Simulation summary

Mg2Cd2HgTe3Se2 in C2 / vdW-DF-cx (remark: doubtful: it includes the strain energy of another functional's geometry) / Mg2Cd2HgTe5–Mg2Cd2HgSe5 mixing energy (C2 endmembers as reference): 19.69 meV atom⁻¹